Computed values

Calculations on orthorhombic AuPdYCa [Amm2] with DFT-r2SCAN yield an electric field gradient (EFG) V$_{zz}$ at calcium nuclei of -0.74 ×10²¹ V/m², a Ca quadrupolar asymmetry parameter η$_Q$ of 0.40, a magnitude of the Ca quadrupole coupling constant of 0.728 MHz, a Ca NQR frequency ν$_{NQR}$ (highest line) of 0.154 MHz, an electric field gradient (EFG) V$_{zz}$ at yttrium nuclei of -2.78 ×10²¹ V/m² and an Y quadrupolar asymmetry parameter η$_Q$ of 0.13.

With r2SCAN+rVV10, we obtain for triclinic C$_{12}$H$_{13}$CuNO$_3$ [P$\bar{1}$] an energy separation to the next valence band of the same spin of 0.01 eV.

With DFT-r2SCAN, we obtain for monoclinic SnPd$_8$As$_2$ [C2/m] a real relative permittivity (n² − k²) at 633 nm of -3.4 and a dielectric loss factor ε″ at 633 nm wavelength of 17.

With DFT-r2SCAN, we obtain for V3MoS6 [P6322] a formation energy per atom of -1.02 eV per atom.

Calculations on hexagonal Al$_{12}$Ni$_7$Y$_2$ [P$\bar{6}$] with DFT-r2SCAN yield a lightness (L*) of 76, a CIELAB a* (+ red, − green) of 0.00, a CIELAB b* of 1 and a CIELAB chroma C* of 1.

With DFT-r2SCAN, we obtain for Co4SbAs3 [Pm] an elastic stiffness constant C$_{11}$ of 262 GPa, an elastic stiffness constant C$_{12}$ of 87.2 GPa, an elastic stiffness constant C$_{13}$ of 92.5 GPa, an elastic stiffness constant C$_{22}$ of 205 GPa, an elastic stiffness constant C$_{23}$ of 52.1 GPa and an elastic stiffness constant C$_{33}$ of 164 GPa.

Calculations on C13H12AlCl3N2 [P-1] with r2SCAN+rVV10 yield an electron effective mass m* along a direction tilted 11° from the reciprocal axis b* of 2.5 m_e, an electron effective mass at 19° from the a axis of 7.2 m_e and an electron m* at 10° relative to [101] of 22 m_e.

Calculations on Ni2MnAl [I4/mmm] with DFT-r2SCAN yield a saturation magnetization of 1.17 T and a spin polarization at the Fermi level of -21 %.